Simulation summary

Crystal & Space group & Case & Theory & Remark & Effective mass of electrons [m_e] \\
\hline
C$_{28}$H$_{24}$N$_{2}$O$_{4}$S$_{4}$ & P-1 & at a pressure of 2 GPa & HSE06+D3(BJ) & - & 1.64 \\
HgMn3Se3Te & P3m1 & - & TASK & not the ground state & 0.12 \\
C$_{6}$H$_{8}$O$_{4}$ & P1 & at a pressure of 3 GPa & r²SCAN+D3(BJ) & doubtful: the cell's symmetry or starting geometry may have kept it from a lower structure & 2.33 \\
weberite-type La$_{3}$NbO$_{7}$ & Pnma & under biaxial strain of +1.2% in the (100) plane & r²SCAN+SOC & doubtful & 1.56 \\
MgHg$_{2}$Zn$_{3}$Te$_{6}$ & Pmm2 & at a pressure of 3 GPa & GLLB-SC & - & 0.09 \\
Cs₂NaLaF₆ & No. 87 & at the lattice parameters of Rb₂NaLaF₆ & HSE06 & - & 0.45 \\
W$_{2}$MoSe$_{6}$ & P-6m2 & at a pressure of 1.5 GPa & r²SCAN+D3(BJ) & - & 0.55 \\
NaAgTa$_{2}$N$_{4}$ & P1 & at a pressure of 2 GPa & PBEsol & - & 0.53 \\
CBr$_{3}$F$_{3}$Ge & C2/m & - & HSE06+D3 & - & 1.79 \\
B1 RbF & - & - & TASK & - & 0.51 \\
CsHgN$_{3}$O$_{6}$ & R3 & under biaxial strain of -1.5% in the (0001) plane & TASK & - & 0.39 \\
NaSrHgBi & F-43m & under biaxial strain of -1.5% in the (001) plane & mTASK & - & 0.25 \\